First-principles data

formula & space group & case & functional & e²Qq/h (¹⁴N) [MHz] & Voronoi atomic spin population ρ [electrons] \\
\hline
beta-trisilicon tetranitride & P63/m, #176 & Ge–C complex (GeSi–CSi), charge -1, spin 1/2, about C1 symmetry, nucleus: N with 1 C at 1.44 Å and 2 Si at 1.75 to 1.76 Å, 1.44 Å from the atom with the most spin & r²SCAN on HSE06 geometries & -3.45 & 0.048 \\